optB88-vdW gives InKRb2Br4 (P2/m, no. 10) (remark: doubtful: it includes the strain energy of another functional's geometry) a heat of formation of -1.78 eV/atom.
LDA predicts that Rh2MgYGe2 (P-3m1, no. 164) has an average DOS within approximately ±0.2 eV of the Fermi level of 0.429 states/eV per atom.
AM05 gives CaMg2Ag2 (I4/mmm) an average DOS within approximately ±0.2 eV of the Fermi level of 0.496 states/eV per atom.
r2SCAN gives Al2Ga2InSb5 (I-4m2, no. 119) a m_h* (harmonic average over directions) of 0.113 m₀, a G_VRH of 30.55 GPa, a Young's modulus (Voigt–Reuss–Hill average) of 76.79 GPa, a C11 of 99.02 GPa and a C12 of 20.40 GPa.
HSE06 gives Ge5SSe2Te2 (R3m, no. 160) a cell volume per atom of 23.4 A^3/atom.
MACE-MPA-0+D3(BJ) (machine-learned potential) gives LaGa2Cu3O6 (C2/m) a heat of formation of -1.71 eV/atom.
r2SCAN predicts that HgCa2F6 (Immm, no. 71) has an average electronic part of the relative permittivity of 2.522 and a mean long-wavelength refractive index of 1.588.
LC-ωPBE gives CaLi2I4 (C2/m, no. 12) a cell volume per atom of 36.4 A^3/atom.
PET-OMAD-S (machine-learned potential) gives ordered Mg0.5Zn0.5O (Cmmm, no. 65) ((001) plane strained biaxially by +0.75%) a cell volume per atom of 12.5 A^3/atom.
PBEsol predicts that Cu4Ru (R-3m, no. 166) has a softest optical mode frequency at q = 0 (negative if unstable) of 70.32 cm^-1.
HSE06 predicts that AlAsO4 (Cmcm) has a calculated band gap of 5.07 eV.
PBEsol gives CuAgCdSnSe4 (I-4) a cell volume per atom of 25.5 A^3/atom.